Computed values

Within DFT-HSE06, Mo₅Ru₃Ni₂ (space group Cm) (at 5 GPa) is found to have a N(E) within ~0.2 eV of EF of 0.637 states/eV per atom.
Within DFT-r2SCAN, PbSnZn₂Te₄ (space group C2/m) is found to have a N(E) within ~0.2 eV of EF of 0.210 states/eV per atom.
VRhTe (space group F-43m) was studied in WC, where its N(E) within ~0.2 eV of EF equals 1.331 states/eV per atom, its average Fermi velocity equals 1.692 10⁵ m/s, its near-EF spin polarization equals 99.96 % and its largest local spin magnetic moment μ_spin equals 1.853 Bohr magnetons.
Within DFT-r2SCAN, CrV₃P₄ (space group Pm) ((001) plane strained biaxially by +2%) is found to have a N(E) within ~0.2 eV of EF of 0.542 states/eV per atom and a mean biaxial stress (tension positive) of 4.813 GPa.